Simulation summary

A sheet of Mo2SSeTe2 in Cm (1 layer) was studied in HSE06+D3, where its calculated min. direct gap equals 1.848 eV. Within vdW-DF-cx, Pt substituting for Pd in Pd in Fm-3m (1 in 27) (remark: doubtful: it includes the strain energy of another functional's geometry) is found to have an energy of substitution of -0.1 eV. Gd12AsO17 in P31m was studied in MS1, where its maximum atom-resolved spin moment equals 6.828 μ_B. A neutral Pd-on-Y antisite defect (18-fold site) in YPd3AuB in P-31m (supercell of 36 atoms) was studied in r2SCAN+SOC, where its DOS near EF (about ±0.4 eV) equals 0.333 states/eV per atom. S substituting for C in Hf2Ti2CN3 in P4/mmm (1 in 4) was studied in DFT-r2SCAN, where its unit cell dimension a equals 4.446 Å, its c equals 4.500 Å, its mean dopant-site bond length (CN = 6) equals 2.421 Å and its relative change in volume per atom equals 3.026 %. Within TASK, the (11-20) face of Ca4MgTe5 in R-3m (t_film = 6.6 Å) is found to have a CBM depth below vacuum of 1.8 eV. Within DFT-PBEsol, the (110) face of MnIr4 in I4/m (t_film = 8.5 Å) (remark: not the ground state) is found to have a WF of 5.2 eV. BaCd in Pmma was studied in DFT-PBEsol, where its Debye temperature from elastic constants equals 153.2 K.